Calculated properties

We ran ωB97M-V//ωB97X-D3(BJ) on gaseous Ta(OMe)2⁻ (anion of: dimethoxotantalum) (remark: a ground state's spin is unsure) and found that its 2S+1 (ground state) is 3.